Simulation summary

We ran one-shot HSE06 on r2SCAN+rVV10 orbitals and geometries on a freestanding (011)-oriented antipolar Pbca Hf0.5Zr0.5O2 thin film with a thickness of 7 cation layers (indexed on a 10.0 × 5.2 × 5.1 Å cell, Hf and Zr in alternate planes, bare) (remark: not checked against measurements; the k-mesh can miss a band edge) and found that its E_vac − E_CBM(bulk) at the surface with the higher vacuum level is 2.03 eV and its χ (bulk CBM, lower-E_vac side) is 1.99 eV.
When an isolated slab with 6 metal-atom layers built from bulk P21/c HfO2 in the (100) orientation (with 2 × (O replaced by NH) on each face per 27 Å² cell) is calculated with one-shot HSE06 on r2SCAN+rVV10 orbitals and geometries (remark: not checked against measurements; sensitive to the arrangement of H; the k-mesh can miss a band edge), the depth of the bulk conduction band minimum below the mean vacuum level of the two faces is 1.14 eV.
When a T-phase (P42/nmc) ZrO2 (112) film with 8 layers of metal ions and vacuum on both sides (indexed on a 3.6 × 3.6 × 5.2 Å cell, with 1 H2O taken up on each face per 37 Å² cell) is calculated with r2SCAN+rVV10 (remark: not checked against measurements; it may have no barrier to the lower form; sensitive to the arrangement of H; only metastable; the k-mesh can miss a band edge), the depth of the bulk conduction band minimum below the mean vacuum level of the two faces is 3.09 eV.